First-principles data

## surface reaction NH$_{3}$(ads) → NH$_{2}$(ads) + H(ads) on Cp-covered Mo(110) (1.7 Cp nm⁻²), slab cell with a surface area of 1.75 nm²
optB88-vdW//rev-vdW-DF2 results
remark: the same calculation in rev-vdW-DF2 missed its lab check on clean surfaces' barriers; any barrier to entering the layer is left out
E$_{TS}$ relative to the gas-phase reactant: -0.12 eV

## reaction Rh(cod)(Cp)* → Rh(cyclo[CCH2CH2CHCHCH2CH2CH])(Cp)* + H* on Rh(211), cod: 1,5-cyclooctadiene
RPBE//rev-vdW-DF2 results
E$_{TS}$ relative to the gas-phase reactant: 0.55 eV

## bond cleavage in NH$_{3}$* to yield NH$_{2}$* and H* on Ru(0001) with an acetylacetonate adlayer of 1.9 ligands nm⁻², 1.59 nm² cell, acac: acetylacetonate
RPBE//rev-vdW-DF2 results
remark: the barrier may be too high, as the path starts above the reactants' lowest state; any barrier to entering the layer is left out
E$_{TS}$ relative to the gas-phase reactant: 1.06 eV